Computed values

PBEsol with the coupling to phonons predicts that ThBeB (P-6m2) has a Sommerfeld coefficient γ of 9.28 mJ/(mol K²).

rev-vdW-DF2 gives PbGa2Br8 (C2/m) a calculated band gap of 2.79 eV.